{"compound": "Ba₂LaNbO₆", "space_group": "#12", "system": "oxygen vacancy defect (v_{O}), site 4i at 0.27 0 0.2", "method": "DD-RSH-CAM", "remark": "further charges may be stable", "transition level ε(+/0) measured down from the CBM [eV]": 0.73}
{"compound": "Al4CO4", "space_group": "Cmc21", "system": "V on Al's site, site 4a at 0 0.4 0.08", "method": "r2SCAN with HSE06 band edges", "transition level ε(0/-) measured down from the CBM [eV]": 0.09}
{"compound": "anti-CdCl2-type Cs₂O", "system": "barium on the cesium site (Ba_{Cs})", "method": "r2SCAN+rVV10 with HSE06 band edges", "remark": "further charges may be stable", "transition level ε(+/0) measured down from the CBM [eV]": 0.18}
{"compound": "La₂Hf₂O₇ pyrochlore", "system": "hafnium-on-lanthanum antisite (Hf_{La})", "method": "r2SCAN with HSE06 band edges", "transition level ε(0/2-) measured down from the CBM [eV]": 1.08, "transition level ε(2-/3-) measured down from the CBM [eV]": 0.61}
{"compound": "hexagonal Y2O2S", "space_group": "P-3m1", "system": "interstitial Y", "method": "r2SCAN with HSE06 band edges", "transition level ε(0/-) measured down from the CBM [eV]": 0.17, "transition level ε(-/2-) measured from the VBM [eV]": 4.13, "transition level ε(-/2-) measured down from the CBM [eV]": 0.01}
{"compound": "LuY₃O₆", "space_group": "#5", "system": "nickel on the lutetium site (Ni_{Lu}), site 2a at 0 0 0", "method": "r2SCAN with HSE06 band edges", "remark": "further charges may be stable", "transition level ε(2-/3-) measured down from the CBM [eV]": 0.64}
{"compound": "h-BN", "system": "ruthenium on the boron site (Ru_{B})", "method": "HSE06", "remark": "further charges may be stable", "transition level ε(2-/3-) measured down from the CBM [eV]": 0.01}
{"compound": "Ba₂CaTeO₆", "space_group": "#225", "system": "calcium-on-barium antisite (Ca_{Ba})", "method": "r2SCAN with HSE06 band edges", "transition level ε(0/2-) measured down from the CBM [eV]": 0.69}
{"compound": "monoclinic WO3", "space_group": "P21/c", "system": "interstitial Cu", "method": "r2SCAN with HSE06 band edges", "remark": "further charges may be stable", "transition level ε(2+/+) measured down from the CBM [eV]": 0.46}
{"compound": "Sr2V2O7", "space_group": "C2/m", "system": "O vacancy, site 2c at 0 0 0.5", "method": "DD-RSH-CAM", "remark": "further charges may be stable", "transition level ε(2+/+) measured down from the CBM [eV]": 2.81, "transition level ε(+/0) measured down from the CBM [eV]": 0.84}
{"compound": "CsNbB₂O₆", "space_group": "#31", "system": "fluorine on the oxygen site (F_{O}), site 2a at 0 0.94 0.39", "method": "r2SCAN with HSE06 band edges", "remark": "further charges may be stable; Its formation energy is below zero at every Fermi level, so either the crystal takes up this defect in bulk, or a competing phase that would limit it isn't listed", "transition level ε(+/0) measured down from the CBM [eV]": 0.99}
{"compound": "layered LiNbO₂", "system": "oxygen vacancy defect (v_{O})", "method": "DD-RSH-CAM", "transition level ε(-/2-) measured down from the CBM [eV]": 0.30}
{"compound": "Sr₃CaHf₄O₁₂", "space_group": "#6", "system": "hafnium-on-calcium antisite (Hf_{Ca})", "method": "r2SCAN with HSE06 band edges", "transition level ε(0/-) measured down from the CBM [eV]": 0.40, "transition level ε(-/2-) measured down from the CBM [eV]": 0.18}
{"compound": "NbVO₅", "space_group": "#62", "system": "oxygen vacancy defect (Va_{O}), site 4a at 0 0 0", "method": "r2SCAN with HSE06 band edges", "remark": "further charges may be stable; The perfect crystal gains by a distortion that a defect or a carrier set off in another calculation, so it is probably unstable at 0 K, and these numbers are for the undistorted form", "transition level ε(2+/+) measured down from the CBM [eV]": 0.15}
{"compound": "Ba₂Nb₂O₇", "space_group": "#36", "system": "fluorine on the oxygen site (F_{O}), site 4a at 0 0.3 0.21", "method": "r2SCAN with HSE06 band edges", "remark": "further charges may be stable", "transition level ε(+/0) measured down from the CBM [eV]": 0.69}
{"compound": "Ba₂GaNbO₆", "space_group": "#225", "system": "fluorine on the oxygen site (F_{O})", "method": "r2SCAN with HSE06 band edges", "remark": "further charges may be stable", "transition level ε(+/0) measured down from the CBM [eV]": 0.80}
{"compound": "Bi₃O₂S₃", "space_group": "#139", "system": "carbon on the oxygen site (C_{O})", "method": "r2SCAN+rVV10 with HSE06 band edges", "remark": "further charges may be stable", "transition level ε(4+/2-) measured down from the CBM [eV]": 0.13}
{"compound": "Ca3BN3", "space_group": "P4/mmm", "system": "N on B's site", "method": "r2SCAN with HSE06 band edges", "remark": "further charges may be stable", "transition level ε(0/-) measured down from the CBM [eV]": 0.20}
{"compound": "CuNbO3", "space_group": "P21/c", "system": "O vacancy, site 4e at 0.25 0.62 0.01", "method": "r2SCAN with HSE06 band edges", "remark": "further charges may be stable", "transition level ε(2+/0) measured down from the CBM [eV]": 0.43}
{"compound": "Mg₃V₂O₈", "space_group": "#166", "system": "oxygen interstitial (Oᵢ)", "method": "r2SCAN with HSE06 band edges", "transition level ε(0/-) measured down from the CBM [eV]": 1.26}
{"compound": "ilmenite-type ZnTiO3", "space_group": "R-3", "system": "Fe on Zn's site", "method": "r2SCAN with HSE06 band edges", "remark": "further charges may be stable", "transition level ε(0/-) measured down from the CBM [eV]": 0.58}
{"compound": "MgTa₂O₆", "space_group": "#136", "system": "tungsten on the tantalum site (W_{Ta})", "method": "DD-RSH-CAM", "transition level ε(2-/3-) measured down from the CBM [eV]": 0.33}
{"compound": "Li₈Nb₂O₉", "space_group": "#2", "system": "fluorine on the oxygen site (F_{O}), site 2i at 0.02 0.36 0.86", "method": "r2SCAN with HSE06 band edges", "remark": "further charges may be stable", "transition level ε(+/0) measured down from the CBM [eV]": 0.81}
{"compound": "double perovskite Ba₂MgWO₆", "system": "cobalt on the magnesium site (Co_{Mg})", "method": "r2SCAN with HSE06 band edges", "remark": "further charges may be stable", "transition level ε(0/-) measured down from the CBM [eV]": 0.76}
{"compound": "RbNbO₃", "space_group": "#99", "system": "oxygen vacancy defect (v_{O}), site 2c at 0.5 0 0.6", "method": "r2SCAN with HSE06 band edges", "remark": "further charges may be stable", "transition level ε(2+/+) measured down from the CBM [eV]": 0.15}
{"compound": "CsNb₄Br₁₁", "space_group": "#51", "system": "sulfur on the bromine site (S_{Br}), site 4j at 0.09 0.5 0.22", "method": "r2SCAN+rVV10 with HSE06 band edges", "transition level ε(0/-) measured down from the CBM [eV]": 0.29}
{"compound": "monoclinic LaTaO4", "space_group": "P21/c", "system": "Zr on La's site", "method": "r2SCAN with HSE06 band edges", "remark": "further charges may be stable", "transition level ε(+/0) measured down from the CBM [eV]": 0.43}
{"compound": "pre-perovskite PbTiO3", "space_group": "I4/m", "system": "Ho on Pb's site", "method": "r2SCAN with HSE06 band edges", "remark": "further charges may be stable; 4f levels left out", "transition level ε(+/0) measured down from the CBM [eV]": 0.11}
{"compound": "RbHfF5", "space_group": "Cmce", "system": "Ta on Hf's site", "method": "HSE06", "transition level ε(0/-) measured down from the CBM [eV]": 0.80}
{"compound": "ferroelectric LiNbO3", "space_group": "R3c", "system": "Cl on O's site", "method": "r2SCAN with HSE06 band edges", "remark": "further charges may be stable", "transition level ε(+/0) measured down from the CBM [eV]": 0.63}
{"compound": "CaMg(AsO₄)F", "space_group": "#15", "system": "molybdenum on the arsenic site (Mo_{As})", "method": "HSE06", "transition level ε(0/-) measured down from the CBM [eV]": 0.90}
{"compound": "AuAsO4", "space_group": "C2/c", "system": "Cr on As's site", "method": "HSE06", "transition level ε(0/-) measured down from the CBM [eV]": 0.22}